crystal & symmetry & functional & result \\
\hline
TlCdBrCl₂ & No. 63 & r2SCAN+rVV10 & theoretical least direct gap with spin-orbit coupling 3.18 eV \\
PdPt₇Bi₂As₂ & No. 139 & r²SCAN & states at the Fermi level 0.55 per eV per atom \\
SrMnSi₂O₆ & No. 15 & r2SCAN+U & volume 12.1 Å³/atom \\
Ho4NiB14 & P4/mnc & r²SCAN & absorption of a small sphere in water (400 to 700 nm) 20 μm²/μm³; absorption of a small sphere in water (700 to 1350 nm) 7.8 μm²/μm³ \\
Y6FeBi2 & P-62m & r2SCAN+rVV10 & magnetic moment 0.05 μB/atom \\
Ti₃SnO₈ & No. 71 & r²SCAN & elastic constant (C11) 478 GPa; elastic constant (C12) 176 GPa; elastic constant (C13) 150 GPa; elastic constant (C22) 471 GPa; elastic constant (C23) 13.6 GPa; elastic constant (C33) 455 GPa \\
CaCu2S2 & I41/amd & r²SCAN & nearest neighbours (Cu–S) 2.15 Å; nearest neighbours (Ca–S) 2.82 Å \\
Rb2MnVS4 & Fddd & r2SCAN+rVV10 & quadrupole coupling size (Mn) 33.1 MHz; highest NQR line (Mn) 9.81 MHz; field gradient Vzz (V) -7.78 ×10²¹ V/m²; field gradient's asymmetry (V) 0.30; quadrupole coupling size (V) 9.78 MHz; highest NQR line (V) 2.08 MHz \\